Simulation summary

With r2SCAN+rVV10, we obtain for a Ru atom (in HORu; bonded to O, and to O of the surface) of the adsorbed product of the step O-Ru(C5H5)* + H2O + H2O → O-Ru(OH)* + CpH + H2O (earlier: RuCp2 binds at O-H and loses Cp as CpH) on α-cristobalite SiO2(101) with 4.9 single silanols per nm² (coverage 0.61 per nm²) (remark: the product may have lower forms) a Ru–O bond length of 1.95 angstrom, a d(Ru–O_surf) of 1.94 angstrom and a vertical offset Δz from the highest non-H atom of the pre-adsorption surface of 0.6 angstrom.